Simulation summary

When the reaction La-O + HCl → La-Cl + H-O of one molecule with one La-O bond in amorphous La2O3 (at one 2.46 Å bond picked as typical, with the attacked La bonded to 7 O, and the leaving O to 4 La at angles of 104°, 106° and 135° to the bond) is calculated with r2SCAN on r2SCAN+rVV10 geometries (remark: the same calculation in r2SCAN+rVV10 missed its lab check on reaction energies; a learned potential made the glass; other bonds change too; the search is unsure in glasses with a metal; the molecule falls apart with no barrier; the attacked bond doesn't fully break; includes a lasting rearrangement of the glass), the reaction energy (from the free gas and the empty glass, negative if favourable) is -1.11 eV. We ran RPBE//rev-vdW-DF2 on the reaction SiH2I2* → SiHI2* + H* on Ni/Si-terminated NiSi(111) precovered with 5.2 I per nm² (1.16 nm² cell) (remark: not checked against measurements; it may split as it lands; the layer rearranges into a higher form than its reference, and a lower one may exist; an adsorbed state may be short-lived) and found that its reaction energy (each species adsorbed separately) is 1.14 eV. We ran RPBE//r2SCAN+rVV10 on the reaction Si2H5* → SiH2* + SiH3* (decomposition of an adsorbed fragment; the group's SiH3 moves to a surface Ge atom that is bonded to its site, and its Si atom bonds to a surface Ge atom that is bonded to its site) at neighbouring atoms of two dimers in one row (Ge-Si2H5 and Ge-H) on otherwise unpassivated Ge(001)-(2×1) (surface cell area 2.56 nm²) (remark: not checked against measurements; a state with two lone dangling bonds may have a lower, spin-polarized form) and found that its reaction energy is 0.25 eV. We ran RPBE//rev-vdW-DF2 on the reaction AlI4* → AlI3* + I* on Al/Cu-terminated η2-CuAl(001) (axes b < c < a) (remark: this method puts whole depositions too far uphill) and found that its reaction energy (each species adsorbed separately) is -0.34 eV. We ran r2SCAN+rVV10 on the etch step (*O)SiF3 + *Si-F → *O-*Si + SiF4(g) (SiF4 leaving, with a neighbour's F; once the site has reacted with 1 HF) on α-quartz SiO2(0001) slab terminated with 9.7 fluorine atoms per nm² (1.44 nm² supercell) (remark: this method missed its lab check on desorption) and found that its reaction energy (to the separated products) is 2.80 eV. We ran rev-vdW-DF2//r2SCAN+rVV10 on the etch step *Ti + *NH2 + HBr(g) → *Ti-Br + NH3(g) (HBr turning NH2 into NH3; once the site has reacted with 2 HBr) on bare TiN(100) (1.16 nm² cell) (remark: not checked against measurements; other bonds change too) and found that its reaction energy (from the separated reactants to the separated products, at the best site found) is -1.33 eV. We ran RPBE//rev-vdW-DF2 on the reaction Ni(tmeda)(C2H4)Cl* → Ni(tmeda)Cl* + C2H4* on Ni(111) (tmeda: tetramethylethylenediamine) (remark: this method puts whole depositions too far uphill) and found that its reaction energy (each species adsorbed separately) is -1.12 eV. We ran ωB97M-V//r2SCAN+rVV10 on the ligand transfer F* + Sn(acac)2 → acac* + SnF(acac), which hands acac to the added Zr atom (originally bonded to 6 F) on β-ZrF4(100) plus one ZrF4 formula unit (surface unit cell of 1.54 nm²) (remark: not checked against measurements; the product has a lower form) and found that its reaction energy (from the separated reactants to the separated products) is -0.16 eV. When the reaction W-O + HF → W-F + H-O of one molecule with one W-O bond in amorphous phase of WO3 (site selected as typical, W–O distance 1.93 Å, first shell of 6 O for the attacked W and 2 W for the leaving O, W–O–W = 109°) is calculated with r2SCAN on r2SCAN+rVV10 geometries (remark: the same calculation in r2SCAN+rVV10 missed its lab check on reaction energies; a learned potential made the glass; its cells are open ones, with large voids; the search is unsure in glasses with a metal; the attacked bond doesn't fully break), the reaction energy (from the free gas and the empty glass, negative if favourable) is -0.20 eV. We ran RPBE//r2SCAN+rVV10 on the ligand transfer F* + SiCl2(CH3)2 → Cl* + SiFCl(CH3)2, which hands Cl to a top Pb atom (originally bonded to 7 F) on (111) surface of β-PbF2 (surface unit cell of 1.35 nm²) (remark: not checked against measurements; may include a rearrangement of the surface) and found that its reaction energy (from the most strongly bound state found to the separated products) is 0.04 eV. We ran RPBE//r2SCAN+rVV10 on the ligand transfer F* + HCl → Cl* + HF, which hands Cl to a top Ga atom (originally bonded to 5 F) on GaF3(01-12) at its fivefold site (2.01 nm² cell) (remark: not checked against measurements; the ligand ends on another atom) and found that its reaction energy (from the most strongly bound state found to the separated products) is 0.69 eV. When the reaction Hf(CH3O)(MeCp)2(CH3)* → Hf(CH3O)(MeCp)2* + CH3* on Si-terminated HfSi(210) (axes b < c < a) is calculated with optB88-vdW//rev-vdW-DF2 (remark: this method puts whole depositions too far uphill), the reaction energy (each species adsorbed separately) is -0.16 eV. When the reaction Ir(EtCp)(chd)* + O* → Ir(EtCp)* + cyclo[CH(O)CHCH2CH2CHCH]* on Ir(100) (chd: 1,3-cyclohexadiene) is calculated with optB88-vdW//rev-vdW-DF2 (remark: this method puts whole depositions too far uphill; an adsorbed state has a lower form, perhaps behind a barrier), the reaction energy (each species adsorbed separately) is -3.70 eV. We ran rev-vdW-DF2//r2SCAN+rVV10 on the reaction O-H* + InMe3 → O-InMe2* + CH4 (first ligand exchange) on GaN(0001) surface with OH on three out of every four top Ga atoms and H2O on the fourth (surface cell area 1.05 nm²) (remark: not checked against measurements; the polar slab has an unscreened field) and found that its reaction energy (from the separated reactants to the separated products, at the best site found) is -1.97 eV. We ran rev-vdW-DF2 on H2* dissociation to 2 H* on NiSi2(111) (Si-terminated, 9.5 Cl/nm² precoverage) (1.15 nm² surface supercell) (remark: not checked against measurements; the surface itself rearranges) and found that its reaction energy (each species adsorbed separately) is -0.12 eV. When CH3OH(ads) → CH3O(ads) + H(ads) on Ru(0001) at a CH2CHCH2 precoverage of 2.9 nm⁻² (1.02 nm² surface supercell) is calculated with RPBE//rev-vdW-DF2 (remark: not checked against measurements), the reaction energy (each species adsorbed separately) is -0.11 eV. When the reaction H2O* → OH* + H* on Al-terminated D023-ZrAl3(110) is calculated with optB88-vdW//rev-vdW-DF2 (remark: not checked against measurements), the reaction energy (each species adsorbed separately) is -1.44 eV. We ran optB88-vdW//rev-vdW-DF2 on the dissociation of adsorbed CCHCH2O into adsorbed CCHCHO and H on Pt(111) (remark: not checked against measurements) and found that its reaction energy (each species adsorbed separately) is -0.53 eV. When the reaction Zn-O + NH3 → Zn-NH2 + H-O of one molecule with one Zn-O bond in amorphous phase of ZnSnO3 (one reaction site chosen for a low transition state: 1.92 Å bond, attacked Zn 4-fold coordinated by O, leaving O linked to 2 Zn and 1 Sn, making angles of 123° and 125° with the bond) is calculated with rev-vdW-DF2 on r2SCAN+rVV10 geometries (remark: the same calculation in r2SCAN+rVV10 missed its lab check on reaction energies; a learned potential made the glass; other bonds change too; the search is unsure in glasses with a metal; the attacked bond doesn't fully break), the reaction energy (from the free gas and the empty glass, negative if favourable) is 0.98 eV. When H2O* + I* → HI* + OH* on Mo(110) predosed to 6.2 I per nm² (1.12 nm² surface supercell) is calculated with optB88-vdW//rev-vdW-DF2 (remark: not checked against measurements), the reaction energy (each species adsorbed separately) is 0.98 eV. We ran r2SCAN+rVV10//rev-vdW-DF2 on scission of surface-bound CHCHCCHC into surface-bound CHCHCCH and a carbon adatom on Rh(100) (remark: not checked against measurements) and found that its reaction energy (each species adsorbed separately) is -1.01 eV. We ran rev-vdW-DF2 on the reaction Al(N(CH3)2)3I* → Al(N(CH3)2)2I* + N(CH3)2* on Al/Cu-terminated θ-CuAl2(101) (remark: this method puts whole depositions too far uphill) and found that its reaction energy (each species adsorbed separately) is -0.64 eV. When CH3CH* → CH2CH* + H* on Si/Ti-terminated Ti5Si3(0001) is calculated with rev-vdW-DF2 (remark: not checked against measurements; the program warned about an electronic state), the reaction energy (each species adsorbed separately) is -1.06 eV. We ran r2SCAN+rVV10//rev-vdW-DF2 on CH2N* → HCN* + H* on Al/Ru-terminated RuAl(110) (remark: not checked against measurements; the slab's lower magnetic state isn't used) and found that its reaction energy (each species adsorbed separately) is -0.47 eV.